amorphous 2:3:1 indium-gallium-zinc oxide, O vacancy (charge +1; the missing O was bonded to 1 In and 2 Ga; nearest metals Ga at 1.8 Å, In at 2.0 Å, Ga at 2.2 Å, Zn at 3.0 Å and In at 3.2 Å) by HSE06 (remark: not checked against measurements; a learned potential made the glass) => energy of charge state q minus the mean energy of states q−1 and q+1 (q is never stable when positive) 0.67 eV
amorphous In-Ga-Zn oxide (In:Ga:Zn = 1:2:1), O vacancy with one H 2.0 Å away (charge 0; as H on metal; the missing O was bonded to 2 Ga and 1 Zn; the metals nearest to the vacant site are Ga at 1.6 Å, Zn at 2.1 Å, Ga at 2.3 Å, Ga at 3.1 Å and Zn at 3.1 Å) by HSE06 (remark: not checked against measurements; a learned potential made the glass) => energy of charge state q minus the mean energy of states q−1 and q+1 (q is never stable when positive) 1.62 eV
amorphous ternary oxide containing indium and zinc in a mole ratio of 1 to 2, O vacancy with one H 2.7 Å away (charge 0; as H on metal; the missing O was bonded to 1 In and 3 Zn; the metals nearest to the vacant site are Zn at 1.8 Å, Zn at 1.9 Å, Zn at 1.9 Å, In at 2.6 Å and In at 2.9 Å) by HSE06 (remark: not checked against measurements; a learned potential made the glass; it may ionize in a larger cell) => energy of charge state q minus the mean energy of states q−1 and q+1 (q is never stable when positive) 1.32 eV